ordered BiInS0.5Te2.5 (P2/m, monoclinic) by mBEEF (remark: doubtful: it includes the strain energy of another functional's geometry) => formation energy -0.22 eV per atom